First-principles data

Within PBE0-D3(BJ), gaseous CaCp2 is found to have a central-atom-to-ligand Ca-C distance of 2.615 Å, a q(Ca) of the central atom, IAO of 1.90 e and a Bader partial charge on the Ca centre of 1.51 e.
gaseous CaMe2 (name: dimethylcalcium) was studied in ωB97X-D3(BJ), where its Ca(center)–C(ligand) distance equals 2.406 Å and its θ(C–Ca–C) equals 140 °.